First-principles data

Mg3Hf2 [R-3m] by r2SCAN => lattice parameter a 3.195 Å, c-axis length 38.44 Å